Simulation summary

At the r2SCAN level, Sc8C4N (space group R-3m, no. 166) shows a number of electrons per f.u. not assigned to any atom of 0.96. According to r2SCAN, Ca2Au2Zn3 (space group C2/m) (remark: metallic, and in good metals electrons carry most of the heat) has a K/G of 2.82, a longitudinal wave velocity of 3.48 km s⁻¹, a transverse sound velocity of 1.71 km s⁻¹, a Debye velocity of 1.92 km s⁻¹, a Debye temperature of 210 K and a theoretical minimum κ_L of 0.52 W/m-K. According to r2SCAN+U+rVV10, WTlCsCl6 (space group P312, no. 149) has an average Bader volume per Cs atom of 39.0 Å^3, an average Bader volume per Tl atom of 33.0 Å^3, an average Bader volume per W atom of 13.0 Å^3 and an average Bader volume per Cl atom of 33.1 Å^3. At the r2SCAN level, FeLaSiN (space group P4/nmm, no. 129) shows a La 5d partial density of states at the Fermi level per eV per La atom of 0.28, a La 4f partial density of states at the Fermi level per eV per La atom of 0.052, a Fe 3d partial density of states at the Fermi level per eV per Fe atom of 0.39, a Si 3p partial density of states at the Fermi level per eV per Si atom of 0.19 and a N 2p partial density of states at the Fermi level per eV per N atom of 0.066.